Calculated properties

r²SCAN predicts that Al7BN8 (space group Cm) has a static relative permittivity of 9.
r²SCAN predicts that the scandium indium oxide Sc4In2O9 (space group P-3c1) has a static relative permittivity of 16.
r²SCAN predicts that the hafnium nickel bismuth antimonide Hf3Ni4Bi2Sb2 (space group I-42m) has a static relative permittivity of 22.
r²SCAN gives LiCuO2 (space group C2/m) a static relative permittivity of 14.
r²SCAN+U and HSE06 gives the zinc vanadium fluoride ZnVF6 (space group P-1) a static relative permittivity of 8.
r²SCAN and r²SCAN+rVV10 gives BaAgAuGeSe4 (space group C2) a static relative permittivity of 12.
r²SCAN and HSE06 gives Gd(IO3)3 (space group P21/c) a static relative permittivity of 9.
r²SCAN gives the cadmium beryllium selenide CdBeSe2 (space group Pna21) a static relative permittivity of 9.
r²SCAN predicts that the barium yttrium iridium oxide Ba3YIrO6 (space group R-3c) has a static relative permittivity of 15.
r²SCAN gives Ag2Zn3F8 (space group C2/m) a static relative permittivity of 8.
r²SCAN and r²SCAN+rVV10 gives UH4C8O6 (space group P-1) a static relative permittivity of 5.
r²SCAN+U and HSE06 predicts that the silver nickel fluoride Ag6NiF8 (space group R-3) has a static relative permittivity of 10.
r²SCAN predicts that CaMg2AsP (space group P3m1) has a static relative permittivity of 14.
r²SCAN predicts that CuAu-ordered InGaP2 (space group P-4m2) has a static relative permittivity of 12.
r²SCAN and r²SCAN+rVV10 predicts that ordered Sr0.75Ca0.25Te (space group Cmmm) has a static relative permittivity of 11.
r²SCAN and r²SCAN+rVV10 gives KSmSe2 (space group R-3m) a static relative permittivity of 12.
r²SCAN gives K2SbF5 (space group Cmcm) (remark: has imaginary modes) a static relative permittivity of 7.
r²SCAN and r²SCAN+rVV10 predicts that Bi2Hg3S2Cl8 (space group C2/m) has a static relative permittivity of 16.
r²SCAN predicts that the strontium titanium fluoride SrTiF6 (space group Fm-3m) (remark: has imaginary modes) has a static relative permittivity of 6.
r²SCAN+U gives the strontium cobalt tantalum oxide Sr4CoTaO8 (space group Cmmm) a static relative permittivity of 16.
r²SCAN gives orthorhombic-I HfO2 (space group Pbca) a static relative permittivity of 21. Experiment gives HfO2 (phase not stated) a static permittivity of 25 (bulk value).
r²SCAN and r²SCAN+rVV10 predicts that the strontium cadmium arsenide SrCd2As2 (space group P-3m1) has a static relative permittivity of 19.
r²SCAN gives ZnMoN2 (space group P63/mmc) a static relative permittivity of 30.
r²SCAN+U and HSE06 predicts that the barium hafnium molybdenum oxide Ba2HfMoO6 (space group I4/mmm) has a static relative permittivity of 29.